Simulation summary

| crystal | case | theory | remark | theoretical gap of the thin slab with its surface states (before the step) [eV] | highest occupied level of the slab (before the step, relative to vacuum) [eV] | lowest unoccupied level of the slab (before the step, relative to vacuum) [eV] | theoretical gap of the thin slab with its surface states (at the transition state) [eV] | theoretical gap of the thin slab with its surface states (after the step, with any gaseous product gone) [eV] | highest occupied level of the slab (after the step, with any gaseous product gone, relative to vacuum) [eV] |
|---|---|---|---|---|---|---|---|---|---|
| OH-functionalized amorphous SiO2 (4.1 groups/nm²) | reaction O-H* + SiH3(NiPr2) → O-SiH2(NiPr2)* + H2 (first ligand exchange), slab area 1.45 nm² per cell | HSE06-D3(BJ)//r²SCAN+rVV10 | one patch of a glass that a learned potential made | 7.32 | -9.09 | -1.78 | 5.13 | 4.94 | -6.51 |